{"compound": "WSi₂", "space_group": "P6/mmm", "method": "r²SCAN", "average DOS within approximately ±0.2 eV of the Fermi level [states/eV per atom]": 0.400, "mean magnitude of the group velocity on the Fermi surface [10⁵ m/s]": 8.388}
{"compound": "Al₂YLaO₆", "space_group": "P3m1", "method": "HSE", "calculated band-gap energy [eV]": 4.09}
{"compound": "LuYSi₂O₇", "space_group": "C2", "system": "under an applied pressure of 6 GPa", "method": "HSE", "calculated min. direct gap [eV]": 6.724}
{"compound": "TiZrSr₂O₆", "space_group": "Amm2", "method": "GGA-PBE", "energy relative to the P4/mmm phase [meV atom⁻¹]": -0.23}
{"compound": "1T-PdTe₂", "system": "under an applied pressure of 1.5 GPa", "method": "SCAN", "average DOS within approximately ±0.2 eV of the Fermi level [states/eV per atom]": 0.460, "mean magnitude of the group velocity on the Fermi surface [10⁵ m/s]": 7.291}
{"compound": "AuBr", "space_group": "Fm-3m", "method": "MACE-MPA-0 (machine-learned potential)", "C11 [GPa]": 46.95, "C12 [GPa]": 54.40, "C44 [GPa]": 7.07}
{"compound": "Zr₂TiHfO₈", "space_group": "P-42m", "system": "-2% strain applied along the [001] axis", "method": "GGA-PBEsol", "unit-cell parameter a [Å]": 5.074, "lattice constant c [Å]": 4.926, "calculated density [g/cm3]": 7.029, "average nearest-neighbor distance [Å]": 1.972, "shortest Hf nearest-neighbour distance [Å]": 2.038, "first-shell Hf bond distance (max.) [Å]": 2.348}
{"compound": "Mo₄WC₅", "space_group": "Amm2", "system": "+0.8% (001) biaxial strain", "method": "GGA-PBEsol", "unit-cell parameter a [Å]": 2.833, "cell parameter along the b axis [Å]": 14.59, "lattice constant c [Å]": 4.985, "calculated density [g/cm3]": 10.12, "average nearest-neighbor distance [Å]": 2.187, "shortest W nearest-neighbour distance [Å]": 2.183}
{"compound": "GeSi5N8", "space_group": "I-4", "system": "+1% biaxial strain in the (110) plane", "method": "GGA-PBE", "calculated band-gap energy [eV]": 3.39}
{"compound": "Sc3GaN4", "space_group": "P4/mmm", "system": "on the lattice of Sc3InN4", "method": "GGA-PBEsol", "average nearest-neighbor distance [Å]": 2.226, "mean distance between the gallium site and the 6 closest atoms [Å]": 2.246}
{"compound": "VTaO4", "space_group": "Cmmm", "method": "GGA-PBEsol", "unit-cell parameter a [Å]": 6.556, "cell parameter along the b axis [Å]": 6.659, "lattice constant c [Å]": 2.995, "calculated density [g/cm3]": 7.514, "average nearest-neighbor distance [Å]": 1.987, "shortest Ta nearest-neighbour distance [Å]": 1.984}
{"compound": "Sn3C2Ge", "space_group": "C2221", "method": "MACE-MPA-0 (machine-learned potential)", "lowest Γ-point phonon frequency excluding acoustic modes (imaginary reported as negative) [cm⁻¹]": 70.00}
{"compound": "TiOF", "space_group": "R-3m", "system": "+1% biaxial strain parallel to (0001), zero out-of-plane strain", "method": "AM05", "average DOS within approximately ±0.2 eV of the Fermi level [states/eV per atom]": 0.746, "spin polarization ratio near the Fermi energy [%]": 92.85, "largest local spin magnetic moment μ_spin [μB]": 0.920}
{"compound": "WAl₆O₁₂", "space_group": "R-3", "method": "DFT-LDA", "remark": "doubtful: it includes the strain energy of another functional's geometry", "formation energy per atom [eV/atom]": -3.10}
{"compound": "CoPdNi2", "space_group": "I4/mmm", "method": "EAM (force field)", "Hill shear modulus [GPa]": 57.06, "Hill Young's modulus EH [GPa]": 153.2, "C11 [GPa]": 201.6, "C12 [GPa]": 145.4, "C13 [GPa]": 139.9, "C33 [GPa]": 203.2}
{"compound": "SnSi₄Ge₅", "space_group": "Cm", "system": "+2.4% strain along the [001] axis, no transverse cell relaxation", "method": "GGA-PBEsol", "average nearest-neighbor distance [Å]": 2.440, "shortest Ge nearest-neighbour distance [Å]": 2.405, "first-shell Ge bond distance (max.) [Å]": 2.664}